Simulation summary

With r2SCAN, we obtain for the (0001) face of CuZnAs (space group P$\bar{3}$m1) (7.2 Å thick film) a mean nearest-neighbour (NN) spacing of 2.429 angstrom, a film thickness (nucleus to nucleus) of 4.634 angstrom and a minimum distance between any two atoms of 2.397 angstrom.
With LDA, we obtain for In$_{2}$Al$_{2}$NP$_{3}$ (space group P3m1) a computed VBM–CBM gap of 0.00 eV.
Calculations on a neutral missing gallium atom (v$_\text{Ga}$) (5-fold site) in SrRhGa$_{6}$ (space group P4/mmm) (32 atoms per supercell) with HSE06 yield a DOS within ~0.4 eV of E$_{F}$ of 0.327 states/eV per atom.
With PBEsol, we obtain for tellurium on the antimony site (Te$_\text{Sb}$) (site 2 of 2) in a sheet of InSbSe (site fraction 1/12) (remark: doubtful) an energy of substitution of 0.51 eV.
With vdW-DF3-opt1, we obtain for TaWS$_{3}$Se (space group Cm) an incompressibility of 56 GPa.
Calculations on boron on the nitrogen site (B$_\text{N}$) (site 1 of 6) in Hf$_{3}$Zr$_{4}$CN$_{6}$ (space group P1) (site fraction 1/12) with r2SCAN yield a DOS within ~0.4 eV of E$_{F}$ of 0.274 states/eV per atom.
Calculations on the (100) surface of CuAsTe3 (space group Cmc21) (8.5 Å film) with HISS yield a computed direct gap E$_{g}$,dir of 0.996 eV.
Calculations on MoPtPd (space group Imm2) with r2SCAN yield an E$_{f}$ of -0.26 eV/atom.
With MACE-MPA-0 (machine-learned potential), we obtain for lead on the platinum site (Pb$_\text{Pt}$) in Fe$_{2}$Co$_{2}$PtNi$_{7}$ (space group P4/mmm) (site fraction 1/4) an energy of substitution of 1.18 eV.
With MVS, we obtain for a thin (110)-oriented layer of TiMoC (approximately 8 Å thick, with Hf on the outermost Ti sites) a computed VBM–CBM gap of 0.00 eV.
With r2SCAN+SOC, we obtain for a neutral Sc vacancy (13-fold site) in Sc3Se (space group P1) (32-atom cell, Sc-rich) (remark: doubtful: it includes the strain energy of another functional's geometry) an E$_{f}$ of 1.17 eV.
Calculations on HfSHBr (space group R3m) with HSE06+D3 yield an a of 3.496 angstrom, a cell parameter along the c axis of 20.07 angstrom, a theoretical density of 6.835 g/cm³, a mean nearest-neighbour (NN) spacing of 2.320 angstrom and an average bond length from S to its 6 closest atoms of 2.582 angstrom.
Calculations on Ti$_{6}$C$_{2}$N (space group P4$_{2}$/mnm) with LDA yield a DOS within ~0.4 eV of E$_{F}$ of 0.631 states/eV per atom.
Calculations on yttrium scandate (YScO$_{3}$) (space group Pmn2$_{1}$) with MACE-MPA-0 (machine-learned potential) yield a mixing energy relative to Sc$_{2}$O$_{3}$ and Y$_{2}$O$_{3}$ in the Pnma structure of 34.81 meV/atom.
Calculations on ordered Ta$_{0.125}$Nb$_{0.875}$ (space group I4/mmm) with PBEsol yield a V/N of 17.5 Å³/atom.
Calculations on Cs$_{2}$PdSe$_{2}$ (space group Immm) with HSE06 yield a G$_{Hill}$ of 11.21 GPa, an isotropic Young's modulus in the Voigt–Reuss–Hill (VRH) scheme of 29.52 GPa, a Poisson's ratio (Hill) of 0.316, a v$_{L}$ (polycrystal) of 2.788 km/s, a v$_{t}$ (polycrystal) of 1.445 km/s and a Debye temperature from elastic constants of 150.4 K.
Calculations on the (110) face of Sc$_{5}$Ag$_{4}$Al (space group P4/mmm) (7.2 Å thick film) with r2SCAN+D3(BJ) yield an E$_{surf}$ of 1.57 J m-2.
With PBEsol, we obtain for a neutral missing cobalt atom (v$_\text{Co}$) (site 2 of 4) in Co$_{7}$Ge$_{4}$ (space group P$\bar{6}$m2) (33-atom cell, Co-rich growth conditions) an E$_{f}$ of 0.78 eV.
With HSE12s, we obtain for a neutral missing selenium atom (v$_\text{Se}$) (next to 4 Pb and 2 Sn) in Pb$_{2}$SnS$_{2}$Se (space group Pm) (24 atoms per supercell) a computed gap between the highest occupied and lowest unoccupied levels of 0.000 eV.
Calculations on a neutral missing indium atom (v$_\text{In}$) (10-fold site) in Ba$_{3}$In$_{5}$ (space group P6$_{3}$/mmc) (32 atoms per supercell) with r2SCAN+SOC yield a DOS within ~0.4 eV of E$_{F}$ of 0.527 states/eV per atom.
Calculations on tantalum on the tungsten site (Ta$_\text{W}$) in WMo$_{2}$Al (space group P4$_{2}$/mmc) (site fraction 1/8) with PBEsol yield an energy of substitution of -0.23 eV.
With LDA, we obtain for Ru substituting for Ir in ZrIr2Zn (space group Fm-3m) (1 in 16) a DOS within ~0.4 eV of E$_{F}$ of 0.204 states/eV per atom.
Calculations on the (010) face of WAlO$_{4}$ (space group P2$_{1}$/c) (9.0 Å thick film) with PBEsol yield a DOS within ~0.2 eV of E$_{F}$ of 0.406 states/eV per atom.
Calculations on indium on the silicon site (In$_\text{Si}$) (next to 4 Mo, 6 Si and 2 W) in W$_{2}$TiMoSi$_{4}$ (space group Pmm2) (site fraction 1/16) with PBEsol yield a DOS within ~0.4 eV of E$_{F}$ of 0.533 states/eV per atom.
With PBEsol, we obtain for the (11$\bar{2}$0) face of Mn$_{2}$AuC (space group R$\bar{3}$m) (7.2 Å thick film) a mean nearest-neighbour (NN) spacing of 2.101 angstrom, a film thickness (nucleus to nucleus) of 5.670 angstrom and a minimum distance between any two atoms of 1.882 angstrom.
With r2SCAN+D3(BJ), we obtain for bismuth on the titanium site (Bi$_\text{Ti}$) in magnesium orthotitanate (Mg$_{2}$TiO$_{4}$) (space group Pbam) (site fraction 1/4) an energy of substitution of 8.16 eV.
Calculations on molybdenum on the indium site (Mo$_\text{In}$) in L12 Pt$_{3}$In (site fraction 1/8) with r2SCAN yield a DOS within ~0.4 eV of E$_{F}$ of 0.570 states/eV per atom.
Calculations on niobium on the zinc site (Nb$_\text{Zn}$) in chalcopyrite zinc silicon arsenide (site fraction 1/10) with r2SCAN yield a total spin magnetic moment of the cell of 1 Bohr magnetons and a maximum local spin moment of 0.631 Bohr magnetons.
With vdW-DF3-opt2, we obtain for the (10-10) surface of NaIrS2 (space group P-3m1) (15.7 Å film) a computed VBM–CBM gap of 0.21 eV.
With vdW-DF, we obtain for the (010) face of LaInPo$_{2}$ (space group Amm2) (8.9 Å thick film) a VBM depth below vacuum of 4.55 eV.
With rigid-ion Morse (force field), we obtain for Sr$_{2}$Zr$_{3}$O$_{8}$ (space group C2/m) a V/N of 15.9 Å³/atom.
With PBEsol, we obtain for magnesium metagermanate (MgGeO$_{3}$) (space group Cm) a m$_{e}$* of 0.23 m_0.